Compound  Space group  System  Functional  Remark  Result
C (carbon)  Fd3̄m  recoiling C atom, PKA bonded to 4 C, 184-atom supercell, T = 0 K, recoil about 3° off [100] and 52° from the direction to a bonded neighbor, impact parameter 0.2 Å with the C atom 3.5 Å ahead  r²SCAN molecular dynamics  not checked against measurements; from the kinematics of one head-on collision with a free atom  lowest Xe ion impact energy that can deliver the threshold recoil for any residual damage 101 eV; E_min of electrons to transfer E_d (any surviving defect) 149 keV
the gas-phase reaction La(OMe)3 → LaH(OMe)2 + HCHO  -  -  ωB97M(2)//PBE0-D3(BJ)  not checked against measurements; the saddle lies below the separated products; a lower saddle may have been missed  enthalpy of activation at 298 K (one step) 194.0 kJ/mol